Calculated properties

Sn2PtS3Se3 (Cm) by rVV10 → lowest optical phonon at the zone centre (negative if imaginary) 51.75 cm⁻¹
rhombohedral BiCsF6K2 (R3) by DFT-r2SCAN → lowest optical phonon at the zone centre (negative if imaginary) 56.60 cm⁻¹
TaNbSiC3 (P3m1) by DFT-HSE06 → lowest optical phonon at the zone centre (negative if imaginary) 78.71 cm⁻¹
PdSe2 (Pa-3), at 8 GPa by SG4 → lowest optical phonon at the zone centre (negative if imaginary) 47.98 cm⁻¹
trigonal C3TaTiW (P3m1) by HISS → lowest optical phonon at the zone centre (negative if imaginary) 95.94 cm⁻¹
orthorhombic F3Li2Rb (Immm) by DFT-PBEsol → lowest optical phonon at the zone centre (negative if imaginary) 96.10 cm⁻¹, mean electronic relative permittivity 2.194, long-wavelength refractive index (mean over directions) 1.481
tetragonal Au2Nb3 (I4/mmm), uniaxial ε_[100] = +3%, ε⊥ = 0 by PET-OMat-S (machine-learned potential) → lowest optical phonon at the zone centre (negative if imaginary) 75.29 cm⁻¹
tetragonal Co5NiTi (P4/mmm), using the TiNiPt5 cell parameters by DFT-PBEsol (remark: doubtful) → lowest optical phonon at the zone centre (negative if imaginary) -58.28 cm⁻¹
rhombohedral F6PbPd (R-3), -1% isotropic strain within the (0001) plane by DFT-HSE06 (remark: doubtful: it relaxed to a cell whose proportions differ from the given one's by over 8%) → lowest optical phonon at the zone centre (negative if imaginary) 65.68 cm⁻¹
monoclinic AcNa2S4Y (P2/m) by DFT-PBEsol → lowest optical phonon at the zone centre (negative if imaginary) 59.42 cm⁻¹, mean electronic relative permittivity 5.226, long-wavelength refractive index (mean over directions) 2.286
OsP4 (C2221) by DFT-PBEsol → lowest optical phonon at the zone centre (negative if imaginary) 128.7 cm⁻¹
tetragonal Mg2ZnZr2 (I4/mmm) by PET-MAD-S 1.6 (machine-learned potential) → lowest optical phonon at the zone centre (negative if imaginary) 96.55 cm⁻¹
tetragonal Ge2Pt2Y (I4/mmm) by DFT-r2SCAN → lowest optical phonon at the zone centre (negative if imaginary) -46.54 cm⁻¹
tetragonal Bi2ScTi2Zr (I4mm) by DFT-PBEsol → lowest optical phonon at the zone centre (negative if imaginary) 71.66 cm⁻¹
Al5P4Sb (R3m), +1% biaxial strain in the (0001) plane by DFT-r2SCAN → lowest optical phonon at the zone centre (negative if imaginary) 54.19 cm⁻¹, mean lattice thermal conductivity at 300 K 35.71 W/(m K), lattice thermal conductivity across the c axis at 300 K 47.43 W/(m K), mean lattice thermal conductivity at 300 K with a single isotope of each element 36.01 W/(m K)
monoclinic HfO4Ti (P2/c) by DFT-r2SCAN → lowest optical phonon at the zone centre (negative if imaginary) 108.5 cm⁻¹, mean lattice thermal conductivity at 300 K 7.200 W/(m K), mean lattice thermal conductivity at 300 K with a single isotope of each element 7.217 W/(m K)
elpasolite-type AlCs2F6Na, -2% isotropic strain within the (001) plane by DFT-r2SCAN → lowest optical phonon at the zone centre (negative if imaginary) 85.37 cm⁻¹
orthorhombic HfO4Sn (Cmmm) by DFT-r2SCAN → lowest optical phonon at the zone centre (negative if imaginary) 123.0 cm⁻¹, mean lattice thermal conductivity at 300 K 34.71 W/(m K), mean lattice thermal conductivity at 300 K with a single isotope of each element 35.41 W/(m K)
tetragonal GeMoY (P4/nmm), using the YTaGe cell parameters by DFT-HSE06 (remark: doubtful) → lowest optical phonon at the zone centre (negative if imaginary) 63.52 cm⁻¹
tetragonal Pb3SeSnTe3 (P4/mmm) by PET-OMat-S (machine-learned potential) → lowest optical phonon at the zone centre (negative if imaginary) -44.19 cm⁻¹
BaCaTiSe4 (P4/nbm) by SevenNet-0 (machine-learned potential) → lowest optical phonon at the zone centre (negative if imaginary) 10.95 cm⁻¹
orthorhombic AlAuBaGa2 (Imm2) by PET-OMat-S (machine-learned potential) → lowest optical phonon at the zone centre (negative if imaginary) 62.78 cm⁻¹
ScPdP (F-43m) by vdW-DF-cx → lowest optical phonon at the zone centre (negative if imaginary) 228.1 cm⁻¹
SnZr3STe7 (P3m1), -1.2% biaxial strain in the (0001) plane by rVV10 → lowest optical phonon at the zone centre (negative if imaginary) 12.91 cm⁻¹